Computed values

| Compound | Space group | System | Theory | Result | experiment |
|---|---|---|---|---|---|
| tetragonal ordered Ba0.5Sr0.5O | P4/mmm, no. 123 | external pressure of 6 GPa | GW (G₀W₀@PBE) | calculated smallest direct gap 3.339 eV | - |
| orthorhombic ordered Si0.5Ge0.5 | Pmma, no. 51 | biaxially strained by -3% in the (010) plane | PBEsol | longest distance from Ge to its first shell of neighbours 2.400 Å; strain normal to the (010) plane 1.948 % | - |
| rhombohedral ordered Mg0.2Zn0.8S0.8Se0.2 | R3m, no. 160 | +4.5% strain applied along the [0001] axis | MACE-MPA-0 (machine-learned potential) | energy relative to the unstrained cell 13.47 meV/atom; uniaxial stress, positive in tension 4.470 GPa | - |
| Mo2Rh2Cu | I4mm | - | SevenNet-0 (machine-learned potential) | lowest optical phonon at the zone centre (negative if imaginary) 67.14 cm⁻¹ | - |
| antifluorite Mg2Ge | Fm-3m | - | r2SCAN | volume 21.6 Å³ per atom | - |
| tetragonal IrNi2Si6 | I4/mmm, no. 139 | external pressure of 4.5 GPa | PET-OMat-S (machine-learned potential) | volume 13.7 Å³ per atom | - |
| BiSbO3 | R-3 | - | PBEsol | electron effective mass 0.75 electron masses | - |
| tetragonal MoTaW2 | P4/mmm, no. 123 | - | MS2 | density of states within about 0.2 eV of the Fermi level 0.365 states/eV per atom; mean Fermi velocity 8.049 10⁵ m/s | - |
| Ni2InBi | Pmn21 | +3.6% uniaxial strain along [010] | PET-OMat-S (machine-learned potential) | volume 17.9 Å³ per atom | - |
| orthorhombic ordered In0.5Ga0.5As0.5Sb0.5 | Pmm2, no. 25 | - | r2SCAN | lattice constant a 4.297 Å; lattice constant b 4.336 Å; lattice constant c 6.159 Å; density 5.516 g/cm³; mean distance to the nearest neighbour 2.591 Å | - |
| monoclinic ordered PtNiGe0.5Si1.5 | Pm, no. 6 | biaxially strained by +0.8% in the (100) plane | PBE | longest distance from Ni to its first shell of neighbours 3.029 Å; strain normal to the (100) plane -0.718 % | - |
| tetragonal Cu2ZrPd | P4/mmm, no. 123 | - | PBEsol | formation energy -0.14 eV per atom | - |
| monoclinic TiWN | Cm, no. 8 | biaxially strained by -2.25% in the (001) plane | r2SCAN | longest distance from Ti to its first shell of neighbours 2.077 Å; strain normal to the (001) plane 2.076 % | - |
| rhombohedral ordered Sn0.3Si0.7 | R3m, no. 160 | biaxially strained by -2% in the (0001) plane | PET-OMAD-S (machine-learned potential) | volume 23.3 Å³ per atom | - |
| thortveitite-type In2Ge2O7 | - | +3.6% biaxial (010) strain at constant perpendicular cell length | PET-MAD-S 1.6 (machine-learned potential) | energy relative to the unstrained cell 33.64 meV/atom; mean in-plane stress, positive in tension 10.74 GPa | - |
| HfSn3O8 | C2/m | +0.8% biaxial strain in the (001) plane | PBEsol | longest distance from Hf to its first shell of neighbours 2.078 Å; strain normal to the (001) plane -1.018 % | - |
| monoclinic YSc4InN6 | C2/m, no. 12 | - | WC | calculated band gap 0.74 eV | - |
| tetragonal Co2ZrSi2 | I4/mmm, no. 139 | +1.5% strain applied along the [001] axis | PBEsol | mean transverse strain -0.401 % | - |
| tetragonal GaSb | I-4m2, no. 119 | -2.25% strain applied along the [110] axis | LDA | density of states within about 0.2 eV of the Fermi level 0.382 states/eV per atom; mean Fermi velocity 12.18 10⁵ m/s; uniaxial stress, positive in tension -2.686 GPa | - |
| Nb2CSn MAX phase | - | - | SCAN | density of states within about 0.2 eV of the Fermi level 0.400 states/eV per atom | - |
| orthorhombic Zr2NbN3 | Cmcm, no. 63 | - | TPSS | density of states within about 0.4 eV of the Fermi level 0.402 states/eV per atom | - |
| rhombohedral ScLuO3 | R-3c, no. 167 | - | PBE | density 6.627 g/cm³; mean distance to the nearest neighbour 2.024 Å; lattice constant a 5.646 Å; lattice constant c 14.59 Å; mean distance from the Sc site to its 3 nearest neighbours 1.980 Å | - |
| AlB2-type HfB2 | P6/mmm, no. 191 | - | r²SCAN+rVV10 | elastic constant C33 473.1 GPa; elastic constant C44 276.9 GPa; Poisson's ratio (Hill average) 0.131; longitudinal speed of sound in a polycrystal 7.352 km/s; transverse speed of sound in a polycrystal 4.791 km/s; elastic Debye temperature 730.1 K | Poisson's ratio 0.12 (298 K), Debye temperature 499 K (calorimetric, low temperature, acoustic modes only convention, low-temperature heat capacity) |
| trigonal SnPbSi | P3m1, no. 156 | - | PET-MAD-S 1.6 (machine-learned potential) | elastic constant C44 19.30 GPa; Poisson's ratio (Hill average) 0.319; longitudinal speed of sound in a polycrystal 3.303 km/s; transverse speed of sound in a polycrystal 1.701 km/s; elastic Debye temperature 179.5 K | - |